Calculated properties

r²SCAN+D4 run on C2BiO3 (space group C2/m) (remark: doubtful) finished: electron band mass = 1.49 m₀
r2SCAN meta-GGA run on trigonal Ge2O6Zr (space group P-31m, no. 162) (remark: doubtful) finished: electron band mass = 0.89 m₀
r2SCAN meta-GGA run on orthorhombic Cs2PdSe2 (space group Immm, no. 71) finished: electron band mass = 1.00 m₀
DFT (PBEsol) run on tetragonal AlNaS2 (space group I-42d, no. 122) finished: electron band mass = 0.28 m₀
rSCAN run on monoclinic Ba2CaPbTe4 (space group P2/m, no. 10) (remark: doubtful) finished: electron band mass = 0.41 m₀
SOGGA run on CdMg3ZnS2Te3 (space group Cm) finished: electron band mass = 0.16 m₀
rVV10 run on tetragonal Be4SSe3 (space group I4mm, no. 107) finished: electron band mass = 0.43 m₀
DFT (PBEsol) run on tetragonal KO2RbZn (space group I4mm, no. 107) finished: electron band mass = 0.57 m₀
r²SCAN+D4 run on monoclinic BiC4O6Sb (space group Cm, no. 8) finished: electron band mass = 1.44 m₀
DFT-LDA run on CsGeSbCl6 (space group P312) finished: electron band mass = 0.77 m₀
r2SCAN meta-GGA run on tetragonal GeHfO4 (space group I41/amd, no. 141) finished: electron band mass = 0.47 m₀
TASK run on K2CuGaF6 (space group C2/m) finished: electron band mass = 1.03 m₀
r2SCAN meta-GGA run on orthorhombic BiIrS (space group Pca21, no. 29) finished: electron band mass = 0.94 m₀
HSE06+D3(BJ) run on monoclinic Gd2In2SSe5 (space group Cm, no. 8) finished: electron band mass = 0.18 m₀
DFT (PBEsol) run on triclinic Ge4S4SeTe (space group P1, no. 1) finished: electron band mass = 0.82 m₀
r2SCAN meta-GGA run on tetragonal AlBiGa2P2 (space group I-4m2, no. 119) (remark: doubtful: the gap is so narrow that the bands may be inverted) finished: electron band mass = 0.05 m₀
r2SCAN meta-GGA run on tetragonal NO2SrTa (space group P4mm, no. 99) finished: electron band mass = 0.51 m₀
N12-SX run on Ca2IrH5 (space group I4mm) finished: electron band mass = 0.58 m₀
DFT (PBEsol) run on rhombohedral C8Si7Sn (space group R3m, no. 160) finished: electron band mass = 0.46 m₀
r²SCAN+D3(BJ)-ATM run on rhombohedral GaO3Sc (space group R32, no. 155) finished: electron band mass = 0.51 m₀
DFT (PBEsol) run on orthorhombic Br4ClCs2ISn2 (space group Amm2, no. 38) finished: electron band mass = 0.12 m₀
DFT (PBEsol) run on trigonal Cd2SSe3Sn2 (space group P3m1, no. 156) finished: electron band mass = 0.57 m₀
r2SCAN meta-GGA run on RbLiBr2 (space group P4/nmm) finished: electron band mass = 0.38 m₀
HSE06 hybrid DFT run on Ag2AlBSe4 (space group I-4) finished: electron band mass = 0.16 m₀